Computed values

hydroxylated α-cristobalite SiO2(101) (single silanols, 4.9 OH/nm²), reaction O-Al(iBu)2* → O-AlH(iBu)* + Me2C=CH2 (β-hydride elimination; following O-H* + Al(iBu)3 → O-Al(iBu)2* + isobutane; the grafted Al is bonded to one O and one OH of the surface), 1.63 nm² supercell
functional: r²SCAN+rVV10
length of the new Al-H bond in the product: 1.59 Å